Calculated properties

HSE06 hybrid DFT run on wurtzite AlN, Be–Sc complex (BeAl–ScAl), charge 0, spin 1/2, about C1 symmetry, nucleus: Al with 4 N at 1.87 to 1.90 Å, 1.88 Å from the atom with the most spin, the higher in isotropic coupling's size of 2 such (remark: the isotropic part lacks core polarization) finished: isotropic ²⁷Al hyperfine coupling a = -27.7 MHz, axial ²⁷Al hyperfine coupling b (A∥ = a + 2b) = 1.04 MHz
PBEsol on HSE06 geometries run on alpha-Al2O3 (space group R-3c), Pb on Al's site, charge 0, spin 1/2, about C3 symmetry, nucleus: Al with 6 O at 1.88 to 1.96 Å, 2.96 Å from the atom with the most spin (remark: the isotropic part lacks core polarization) finished: isotropic ²⁷Al hyperfine coupling a = -2.87 MHz, axial ²⁷Al hyperfine coupling b (A∥ = a + 2b) = 0.34 MHz